Relaxed structures from a DFT study of Y on Al's site next to interstitial H in Al2O3 (R-3c)

They can include metastable forms, forms that only their symmetry keeps from distorting, and reference structures, such as a clean host or a free molecule. Many lattices were held, and may come from another functional. Learned potentials proposed many of the starting structures, and made any amorphous part.

A supercell with the defect (151 Al, 1 H, 228 O and 1 Y atoms, charge +1), relaxed in r2SCAN:
381
Lattice="4.7596 8.2438 12.9963 -4.7596 8.2438 -12.9963 -11.8989 6.8698 8.6642" pbc="T T T"
Al -4.761 8.246 -11.068
Al -7.142 9.62 -10.584
O -5.492 9.504 -9.751
Al -9.52 10.991 -8.905
Al -4.764 8.24 -8.423
O -3.84 6.867 -7.584
O -6.412 8.131 -7.583
O -4.039 9.725 -7.589
O -6.221 10.989 -7.584
Al -7.145 9.614 -6.741
Al -2.382 6.867 -6.257
Al -9.515 10.997 -6.258
Al -4.777 10.983 -6.266
O -3.303 5.497 -5.416
O -5.49 6.758 -5.416
O -7.87 8.352 -5.416
O -3.113 8.35 -5.417
O -5.687 9.615 -5.415
O -7.871 10.878 -5.417
O -3.128 10.862 -5.429
O -10.248 12.478 -5.414
O -5.5 12.477 -5.426
O -12.809 13.747 -5.412
Al -2.382 4.131 -4.572
Al -4.763 8.242 -4.573
Al -2.448 12.343 -4.607
Al -11.893 12.363 -4.569
Al -7.147 12.361 -4.573
Al -4.762 5.497 -4.093
Al -7.147 9.613 -4.093
Al -2.383 9.609 -4.094
Al -9.519 13.74 -4.09
Al -4.782 13.741 -4.085
Al -14.274 13.763 -4.068
O -1.643 11.125 -3.27
O -3.914 12.316 -3.269
O -13.368 12.366 -3.265
O -1.659 2.869 -3.243
O -1.654 5.387 -3.249
O -4.034 6.978 -3.249
O -6.22 8.243 -3.249
O -1.461 8.241 -3.245
O -8.795 9.503 -3.249
O -4.032 9.498 -3.249
O -11.173 11.103 -3.249
O -6.433 11.096 -3.249
O -8.604 12.366 -3.248
O -11.173 13.626 -3.25
O -6.423 13.629 -3.249
O -1.958 13.649 -3.239
O -13.539 15.232 -3.232
Al -7.139 6.87 -2.41
Al -2.386 6.87 -2.407
Al -9.52 10.99 -2.408
Al -4.794 10.968 -2.409
Al -11.892 15.115 -2.403
Al -7.148 15.113 -2.406
Al -2.392 4.129 -1.924
Al -4.76 8.237 -1.925
Al -11.896 12.367 -1.924
Al -7.147 12.366 -1.923
Al -2.448 12.37 -1.925
Al -14.278 16.484 -1.915
O -0.725 12.284 -1.155
O -0.731 1.505 -1.066
O -0.735 4.022 -1.079
O -3.114 5.61 -1.081
O -5.683 6.87 -1.082
O -0.925 6.864 -1.079
O -7.872 8.13 -1.08
O -3.11 8.132 -1.081
O -10.251 9.727 -1.084
O -5.494 9.723 -1.084
O -0.731 9.717 -1.081
O -12.823 10.996 -1.089
O -8.065 10.989 -1.082
O -3.31 10.987 -1.082
O -5.5 12.25 -1.076
O -10.249 12.252 -1.083
O -12.629 13.846 -1.083
O -7.872 13.851 -1.083
O -15.203 15.109 -1.084
O -10.441 15.11 -1.086
O -5.691 15.117 -1.078
O -0.905 15.098 -1.137
O -12.626 16.369 -1.085
O -7.871 16.377 -1.082
O -3.138 13.862 -1.047
Al -4.763 5.498 -0.24
Al -7.143 9.617 -0.241
Al -2.388 9.615 -0.237
Al -14.281 13.738 -0.24
Al -9.519 13.737 -0.242
Al -4.783 13.739 -0.226
Al -7.139 6.872 0.24
Al -2.383 6.869 0.243
Al -9.517 10.993 0.239
Al -4.765 10.993 0.244
Al -11.901 15.102 0.239
Al -7.144 15.114 0.241
Al 0.002 2.754 0.257
Al 0.015 10.978 0.256
Al -2.398 15.104 0.258
O -1.653 2.638 1.088
O -4.033 4.235 1.083
O -6.221 5.498 1.082
O -1.46 5.496 1.085
O -4.033 6.76 1.084
O -6.413 8.353 1.085
O -1.653 8.357 1.083
O -8.599 9.616 1.08
O -3.838 9.62 1.083
O -11.172 10.884 1.078
O -6.413 10.878 1.084
O -1.646 10.888 1.068
O -13.551 12.477 1.081
O -8.79 12.475 1.082
O -4.036 12.475 1.089
O -10.977 13.736 1.079
O -6.222 13.741 1.085
O -1.456 13.737 1.073
O -13.554 14.997 1.08
O -8.79 14.997 1.079
O -4.037 15.005 1.095
O -11.171 16.577 1.08
O -6.406 16.598 1.08
O -1.647 16.591 1.069
O -13.361 17.839 1.064
O -8.592 17.858 1.077
Al -2.384 4.125 1.926
Al -4.761 8.244 1.925
Al -0.004 8.238 1.925
Al -9.523 8.252 1.922
Al -11.899 12.373 1.923
Al -7.14 12.365 1.926
Al -2.383 12.364 1.925
Al -14.293 16.476 1.915
Al -9.514 16.477 1.92
Al -4.759 16.488 1.93
Al -4.759 5.497 2.407
Al -0.004 5.494 2.407
Al -11.893 9.644 2.396
Al -7.136 9.622 2.406
Al -2.381 9.617 2.409
Al -9.515 13.736 2.405
Al -4.76 13.739 2.415
Al -0.002 13.739 2.413
Al -11.91 17.809 2.394
Al -7.127 17.848 2.398
O -3.111 2.86 3.25
O -5.68 4.124 3.247
O -0.923 4.121 3.249
O -3.109 5.384 3.248
O -5.485 6.982 3.25
O -0.731 6.982 3.247
O -8.056 8.246 3.249
O -3.301 8.244 3.249
O -10.239 9.521 3.24
O -5.486 9.507 3.248
O -0.731 9.509 3.249
O -12.629 11.111 3.249
O -7.866 11.104 3.248
O -3.106 11.103 3.247
O -10.442 12.368 3.244
O -5.679 12.365 3.25
O -0.921 12.365 3.244
O -12.63 13.628 3.248
O -7.865 13.626 3.248
O -3.105 13.628 3.248
O -0.73 15.223 3.244
O -8.053 16.475 3.237
O -3.297 16.487 3.249
O -10.243 17.723 3.229
O -5.484 17.748 3.248
O -12.691 19.325 3.165
O -7.845 19.342 3.232
O -7.865 5.387 3.25
O -10.244 15.213 3.252
O -5.485 15.223 3.251
O -12.827 16.473 3.253
Al -0.003 2.745 4.086
Al -7.126 6.874 4.093
Al -2.382 6.868 4.09
Al -9.516 11.009 4.09
Al -4.758 10.992 4.091
Al -0.001 10.995 4.091
Al -11.895 15.101 4.095
Al -7.132 15.109 4.09
Al -2.379 15.112 4.093
Al -9.461 19.174 4.058
Al -2.384 4.119 4.57
Al -4.751 8.249 4.573
Al -9.476 8.282 4.58
Al -0.011 8.252 4.564
Al -11.902 12.368 4.569
Al -7.134 12.366 4.573
Al -2.38 12.367 4.574
Al -9.507 16.467 4.576
Al -4.752 16.482 4.573
Y -11.865 20.609 4.89
O -4.029 4.011 5.415
O 0.726 4.009 5.412
O -6.408 5.608 5.417
O -1.659 5.607 5.409
O -8.555 6.905 5.425
O -3.838 6.87 5.415
O 0.905 6.866 5.4
O -6.392 8.143 5.419
O -1.653 8.133 5.413
O -11.148 8.269 5.428
O -4.026 9.733 5.413
O 0.727 9.731 5.412
O -8.773 9.751 5.419
O -10.969 11.02 5.419
O -6.211 10.996 5.415
O -1.457 10.994 5.414
O -8.783 12.26 5.415
O -4.028 12.256 5.414
O 0.729 12.256 5.413
O -11.171 13.835 5.419
O -6.406 13.846 5.416
O -1.649 13.85 5.413
O -8.589 15.104 5.417
O -3.833 15.11 5.414
O -11.164 16.325 5.422
O -6.391 16.36 5.417
O -8.698 17.931 5.392
O -4.032 17.972 5.413
O -10.815 18.948 5.449
O -6.212 19.242 5.415
O -8.819 20.502 5.394
Al -4.755 5.493 6.257
Al -0.027 5.482 6.251
Al -7.126 9.63 6.261
Al -2.381 9.619 6.256
Al -11.905 9.685 6.275
Al -9.515 13.736 6.256
Al -4.757 13.739 6.256
Al -0.001 13.74 6.257
Al -11.904 17.768 6.29
Al -7.098 17.842 6.254
Al -7.11 6.895 6.742
Al -2.388 6.873 6.738
Al 2.285 6.89 6.681
Al -9.509 11 6.743
Al -4.755 10.996 6.738
Al -0.007 10.996 6.738
Al -11.894 15.079 6.74
Al -7.135 15.107 6.739
Al -2.38 15.112 6.739
Al -9.484 19.173 6.748
O -10.278 20.715 7.509
O -3.303 5.494 7.581
O 1.44 5.507 7.56
O -10.22 6.786 7.643
O -5.48 6.761 7.584
O -0.738 6.76 7.579
O -7.858 8.365 7.588
O -3.11 8.358 7.579
O 1.64 8.362 7.578
O -10.437 9.64 7.602
O -5.675 9.623 7.583
O -0.925 9.621 7.58
O -7.861 10.884 7.584
O -3.108 10.883 7.582
O 1.646 10.886 7.581
O -10.245 12.477 7.587
O -5.486 12.477 7.581
O -0.729 12.478 7.581
O -8.059 13.737 7.583
O -3.3 13.739 7.581
O -10.247 14.992 7.586
O -5.486 14.999 7.583
O -7.858 16.591 7.589
O -10.434 17.831 7.627
O -5.675 17.861 7.58
O -7.857 19.121 7.583
Al -4.755 8.247 8.424
Al -0.019 8.249 8.426
Al -9.501 8.274 8.447
Al -11.898 12.369 8.429
Al -7.135 12.367 8.419
Al -2.379 12.368 8.421
Al -9.507 16.467 8.435
Al -4.758 16.484 8.422
Al -11.899 20.604 8.433
Al -7.129 9.622 8.906
Al -2.387 9.625 8.903
Al 2.359 9.636 8.905
Al -9.52 13.731 8.902
Al -4.756 13.739 8.901
Al -7.137 17.858 8.906
O -4.033 6.981 9.747
O -6.215 8.244 9.746
O -1.476 8.254 9.75
O 3.317 8.253 9.744
O -4.032 9.507 9.742
O 0.722 9.513 9.749
O -6.408 11.106 9.748
O -1.652 11.106 9.746
O -8.596 12.364 9.749
O -3.839 12.366 9.749
O 0.918 12.37 9.747
O -11.171 13.627 9.749
O -6.408 13.627 9.744
O -1.651 13.629 9.746
O -8.792 15.219 9.746
O -4.032 15.223 9.749
O -6.215 16.485 9.746
O -11.171 19.349 9.735
O -11.172 21.87 9.738
O 0.683 7.005 9.752
O -10.976 8.252 9.761
O -8.782 9.511 9.753
O -11.172 11.107 9.753
O -10.978 16.478 9.761
O -8.786 17.746 9.754
Al 2.302 6.921 10.623
Al -9.519 10.992 10.589
Al -4.758 10.989 10.579
Al -0.004 11 10.59
Al -7.139 15.111 10.564
Al -9.517 19.235 10.586
Al -4.758 8.24 11.067
Al -0.033 8.256 11.073
Al -7.139 12.362 11.064
Al -2.378 12.367 11.066
Al -9.524 16.49 11.072
Al -4.758 16.488 11.069
O 1.641 8.143 11.915
O -10.249 9.73 11.912
O -5.485 9.724 11.9
O -0.733 9.735 11.914
O -8.06 10.992 11.916
O -3.301 10.991 11.907
O 1.455 10.995 11.916
O -10.248 12.253 11.913
O -5.495 12.258 11.921
O -0.73 12.257 11.913
O -7.869 13.854 11.903
O -3.105 13.853 11.909
O -10.443 15.113 11.912
O -5.683 15.107 11.915
O -7.867 16.381 11.903
O -10.25 17.976 11.911
O -10.249 20.499 11.907
Al -7.136 9.6 12.737
Al -9.52 13.739 12.725
Al -4.744 13.737 12.74
Al -7.141 17.872 12.748
Al -2.378 9.616 12.753
Al 2.373 9.628 12.766
Al -9.523 10.983 13.234
Al -4.74 10.98 13.216
Al 0 10.995 13.237
Al -7.146 15.135 13.182
Al -9.522 19.241 13.234
O -6.393 10.823 14.042
O 0.923 9.618 14.08
O -1.648 10.879 14.073
O -8.785 12.486 14.084
O -4.03 12.484 14.056
O -6.28 13.743 14.118
O -8.8 15.019 14.062
O -4.047 14.996 14.078
O -6.418 16.596 14.074
O -8.598 17.87 14.073
Al -7.114 12.225 14.873
Al -2.373 12.363 14.911
Al -9.525 16.511 14.915
Al -4.742 13.737 15.399
H -7.366 14.229 15.37
O -7.855 13.844 16.144
O -5.637 12.316 16.159
O -5.495 15.245 16.246
O -8.062 16.53 16.251
Al -7.089 15.316 17.201
Al -2.375 12.369 17.566
O -6.26 14.158 18.471
Al -4.676 13.789 19.293
Al -7.103 15.171 19.809

A supercell with the defect (151 Al, 228 O and 1 Y atoms), relaxed in r2SCAN:
380
Lattice="4.7596 8.2438 12.9963 -4.7596 8.2438 -12.9963 -11.8989 6.8698 8.6642" pbc="T T T"
Al -4.761 8.242 -11.073
Al -7.143 9.617 -10.592
O -5.494 9.502 -9.75
Al -9.52 10.989 -8.905
Al -4.762 8.24 -8.423
O -3.842 6.867 -7.582
O -6.412 8.131 -7.582
O -4.034 9.726 -7.585
O -6.236 10.982 -7.585
Al -7.146 9.614 -6.739
Al -2.381 6.87 -6.257
Al -9.52 10.993 -6.258
Al -4.769 10.99 -6.255
O -3.302 5.497 -5.415
O -5.49 6.758 -5.415
O -7.869 8.354 -5.417
O -3.113 8.352 -5.414
O -5.684 9.616 -5.415
O -7.872 10.879 -5.414
O -3.115 10.876 -5.415
O -10.25 12.476 -5.414
O -5.5 12.474 -5.415
O -12.821 13.742 -5.41
Al -2.38 4.124 -4.573
Al -4.761 8.243 -4.573
Al -11.901 12.366 -4.574
Al -7.143 12.365 -4.573
Al -2.382 12.354 -4.559
Al -4.758 5.496 -4.092
Al -7.138 9.619 -4.092
Al -2.381 9.611 -4.084
Al -14.279 13.74 -4.093
Al -9.521 13.738 -4.093
Al -4.763 13.737 -4.089
O -1.652 5.385 -3.25
O -6.216 8.243 -3.251
O -8.79 9.51 -3.252
O -11.171 13.627 -3.25
O -13.55 15.227 -3.25
O -1.652 2.863 -3.249
O -4.031 6.98 -3.249
O -1.458 8.238 -3.245
O -4.033 9.504 -3.248
O -11.17 11.105 -3.25
O -6.411 11.102 -3.249
O -1.664 11.085 -3.225
O -13.358 12.366 -3.249
O -8.598 12.367 -3.25
O -3.843 12.362 -3.245
O -6.412 13.626 -3.246
O -1.654 13.619 -3.24
Al -7.138 6.873 -2.411
Al -2.38 6.868 -2.407
Al -9.519 10.997 -2.407
Al -4.761 10.991 -2.405
Al -11.897 15.112 -2.411
Al -7.135 15.111 -2.407
Al -2.38 4.122 -1.927
Al -4.757 8.246 -1.926
Al -11.898 12.367 -1.93
Al -7.138 12.365 -1.925
Al -2.379 12.364 -1.92
Al -14.281 16.482 -1.93
O -0.727 1.488 -1.077
O -0.73 4.011 -1.087
O -3.108 5.606 -1.084
O -5.674 6.87 -1.083
O -0.922 6.869 -1.084
O -7.859 8.139 -1.092
O -3.108 8.133 -1.082
O -10.246 9.739 -1.089
O -5.488 9.73 -1.085
O -0.727 9.727 -1.077
O -12.823 10.998 -1.086
O -8.06 10.994 -1.085
O -3.304 10.992 -1.077
O -10.247 12.256 -1.086
O -5.49 12.254 -1.081
O -0.728 12.253 -1.078
O -12.632 13.845 -1.083
O -7.867 13.849 -1.083
O -3.11 13.85 -1.08
O -15.203 15.113 -1.085
O -10.44 15.103 -1.092
O -5.679 15.111 -1.084
O -0.923 15.113 -1.079
O -12.631 16.364 -1.088
O -7.861 16.369 -1.088
Al -4.754 5.491 -0.24
Al -7.137 9.623 -0.242
Al -2.38 9.619 -0.241
Al -14.287 13.738 -0.24
Al -9.516 13.737 -0.242
Al -4.758 13.739 -0.24
Al -0.005 2.745 0.237
Al -7.099 6.886 0.243
Al -2.381 6.872 0.24
Al -9.515 10.997 0.241
Al -4.758 10.992 0.241
Al -0.001 10.992 0.24
Al -11.906 15.071 0.242
Al -7.136 15.107 0.241
Al -2.38 15.112 0.24
O -1.653 2.636 1.083
O -4.028 4.232 1.081
O -6.208 5.489 1.08
O -1.463 5.495 1.08
O -8.696 6.802 1.101
O -4.03 6.759 1.083
O -6.391 8.37 1.08
O -1.652 8.357 1.082
O -8.59 9.628 1.082
O -3.835 9.62 1.084
O -11.17 10.897 1.079
O -6.407 10.885 1.083
O -1.65 10.881 1.085
O -13.552 12.477 1.083
O -8.786 12.476 1.083
O -4.03 12.477 1.085
O -10.973 13.719 1.081
O -6.216 13.738 1.084
O -1.458 13.739 1.085
O -13.561 14.997 1.08
O -8.785 14.993 1.082
O -4.028 15 1.085
O -11.18 16.495 1.101
O -6.393 16.588 1.079
O -1.651 16.598 1.083
O -8.555 17.829 1.075
O -13.349 17.873 1.092
Al -2.384 4.119 1.925
Al -4.753 8.247 1.928
Al -0.004 8.243 1.922
Al -9.507 8.256 1.922
Al -11.901 12.365 1.928
Al -7.137 12.366 1.925
Al -2.38 12.366 1.925
Al -14.284 16.487 1.928
Al -9.514 16.472 1.922
Al -4.754 16.484 1.926
Al -4.761 5.496 2.408
Al -0.023 5.497 2.391
Al -11.895 9.624 2.409
Al -7.133 9.621 2.408
Al -2.382 9.621 2.405
Al -9.518 13.734 2.408
Al -4.759 13.739 2.407
Al -0.001 13.74 2.406
Al -11.884 17.792 2.439
Al -7.134 17.854 2.409
O -3.113 2.857 3.248
O -5.677 4.119 3.25
O -0.932 4.119 3.244
O -3.112 5.384 3.249
O -5.485 6.984 3.249
O -0.74 6.986 3.24
O -3.302 8.246 3.248
O -10.245 9.517 3.249
O -12.629 11.103 3.249
O -0.922 12.367 3.25
O -12.628 13.624 3.249
O -7.866 13.626 3.25
O -0.729 15.224 3.25
O -8.054 16.48 3.249
O -3.301 16.487 3.25
O -5.487 17.748 3.249
O -7.861 19.344 3.248
O -7.839 5.391 3.259
O -8.053 8.256 3.26
O -5.486 9.509 3.252
O -0.733 9.513 3.251
O -7.865 11.105 3.25
O -3.109 11.104 3.251
O -10.441 12.364 3.253
O -5.679 12.366 3.251
O -3.108 13.628 3.251
O -10.241 15.212 3.261
O -5.486 15.223 3.252
O -12.83 16.458 3.259
O -10.232 17.73 3.266
O -12.624 19.262 3.316
Al -0.032 2.737 4.092
Al -7.13 6.88 4.099
Al -2.385 6.869 4.09
Al -9.516 10.994 4.091
Al -4.76 10.993 4.091
Al 0.002 11 4.091
Al -11.895 15.099 4.099
Al -7.137 15.111 4.091
Al -2.38 15.113 4.091
Al -9.509 19.241 4.104
Al -2.389 4.122 4.573
Al -9.52 8.248 4.576
Al -4.757 8.246 4.574
Al -0.034 8.271 4.574
Al -11.899 12.362 4.574
Al -7.139 12.366 4.572
Al -2.381 12.366 4.573
Al -9.516 16.485 4.576
Al -4.76 16.486 4.573
O -4.034 4.01 5.416
O 0.678 3.99 5.408
O -6.406 5.61 5.419
O -1.663 5.608 5.414
O -8.595 6.871 5.418
O -3.843 6.87 5.415
O 0.835 6.93 5.433
O -11.172 8.139 5.419
O -6.407 8.135 5.418
O -1.674 8.142 5.412
O -8.79 9.732 5.419
O -4.034 9.732 5.417
O 0.73 9.742 5.413
O -10.977 10.992 5.417
O -6.219 10.993 5.417
O -1.459 10.994 5.416
O -8.789 12.255 5.417
O -4.032 12.255 5.416
O 0.728 12.259 5.414
O -11.17 13.847 5.419
O -6.41 13.849 5.417
O -1.652 13.851 5.416
O -8.595 15.111 5.419
O -3.838 15.113 5.417
O -11.171 16.373 5.419
O -6.409 16.375 5.416
O -8.784 17.97 5.419
O -4.034 17.971 5.415
O -10.969 19.238 5.424
O -6.216 19.234 5.415
O -8.769 20.496 5.438
Al -4.76 5.496 6.258
Al -0.017 5.5 6.254
Al -11.9 9.619 6.258
Al -7.139 9.618 6.257
Al -2.386 9.622 6.258
Al -9.519 13.739 6.257
Al -4.76 13.74 6.256
Al -0.001 13.74 6.257
Al -11.899 17.865 6.255
Al -7.138 17.861 6.257
Al -7.141 6.868 6.742
Al -2.386 6.872 6.74
Al -9.519 10.991 6.738
Al -4.761 10.993 6.738
Al 0.001 10.992 6.739
Al -11.9 15.116 6.742
Al -7.14 15.114 6.738
Al -2.38 15.112 6.739
Al -9.518 19.237 6.742
Al 2.311 6.891 6.771
O -3.306 5.495 7.582
O 1.431 5.492 7.598
O -10.249 6.76 7.584
O -5.49 6.759 7.582
O -0.744 6.76 7.592
O -7.87 8.357 7.584
O -3.112 8.356 7.58
O 1.63 8.377 7.591
O -10.438 9.618 7.583
O -5.683 9.621 7.583
O -0.926 9.62 7.581
O -7.869 10.881 7.586
O -3.111 10.884 7.582
O 1.65 10.886 7.582
O -10.244 12.477 7.583
O -5.489 12.476 7.586
O -0.728 12.476 7.581
O -8.059 13.739 7.586
O -3.303 13.737 7.583
O -10.245 15.002 7.584
O -5.49 14.999 7.582
O -7.869 16.596 7.583
O -10.439 17.862 7.584
O -5.68 17.862 7.578
O -7.867 19.121 7.587
O -10.247 20.722 7.586
Al -9.522 8.243 8.42
Al -4.76 8.243 8.417
Al -0.014 8.247 8.43
Al -11.899 12.365 8.416
Al -7.14 12.365 8.419
Al -2.377 12.365 8.421
Al -9.519 16.49 8.42
Al -4.761 16.488 8.417
Al -11.899 20.609 8.422
Al -7.14 9.615 8.905
Al -2.379 9.617 8.901
Al 2.375 9.623 8.911
Al -9.521 13.741 8.905
Al -4.758 13.74 8.905
Al -7.14 17.866 8.9
O -4.028 6.978 9.745
O 0.728 6.983 9.749
O -10.976 8.245 9.749
O -6.219 8.238 9.738
O -1.459 8.245 9.748
O -4.025 9.502 9.733
O -11.179 11.099 9.732
O -1.653 11.104 9.746
O 0.921 12.366 9.747
O -11.175 13.632 9.738
O -1.652 13.627 9.745
O -4.026 15.227 9.738
O -10.975 16.487 9.747
O -6.217 16.496 9.732
O -8.789 17.748 9.748
O -11.17 19.346 9.748
O -11.17 21.873 9.748
O 3.293 8.264 9.771
O -8.786 9.516 9.76
O 0.725 9.51 9.75
O -6.413 11.105 9.755
O -8.595 12.366 9.755
O -3.848 12.364 9.76
O -6.411 13.625 9.756
O -8.784 15.217 9.76
Al 2.383 6.867 10.587
Al -9.537 11.001 10.576
Al -4.76 10.972 10.577
Al 0.001 10.992 10.589
Al -7.122 15.124 10.576
Al -9.52 19.237 10.587
Al -4.749 8.224 11.056
Al 0.006 8.24 11.072
Al -7.14 12.365 11.065
Al -2.375 12.367 11.066
Al -9.523 16.492 11.066
Al -4.748 16.507 11.056
O 1.649 8.132 11.919
O -10.259 9.723 11.911
O -5.467 9.706 11.865
O -0.723 9.727 11.911
O -3.291 10.985 11.91
O 1.459 10.992 11.914
O -10.279 12.246 11.865
O -0.728 12.253 11.911
O -3.097 13.855 11.907
O -10.45 15.122 11.908
O -5.673 15.144 11.865
O -7.868 16.389 11.911
O -10.247 17.975 11.912
O -10.25 20.498 11.913
O -8.041 11.009 11.976
O -5.513 12.262 11.976
O -7.863 13.825 11.975
Al -7.105 9.558 12.749
Al -9.588 13.74 12.749
Al -4.725 13.799 12.749
Al -2.355 9.596 12.756
Al 2.379 9.616 12.755
Al -7.134 17.894 12.756
Al -9.597 10.946 13.207
Al -4.682 10.948 13.207
Al 0.004 10.992 13.237
Al -7.141 15.203 13.207
Al -9.522 19.238 13.237
O -6.247 10.593 14.044
O -9.122 12.479 14.044
O -6.051 14.025 14.044
O 0.922 9.618 14.08
O -1.646 10.88 14.076
O -4.045 12.479 14.088
O -8.785 14.989 14.088
O -6.403 16.651 14.072
O -8.599 17.865 14.076
Y -7.14 12.365 14.608
Al -2.377 12.361 14.924
Al -9.518 16.492 14.924
Al -4.707 13.788 15.435
O -8.063 16.494 16.246
O -5.611 12.413 16.312
O -7.945 13.666 16.312
O -5.48 15.249 16.262
Al -7.15 15.12 17.101
Al -7.14 12.365 17.543
Al -2.373 12.368 17.576
O -6.418 13.857 18.42
Al -4.763 13.738 19.251
Al -7.142 15.113 19.739
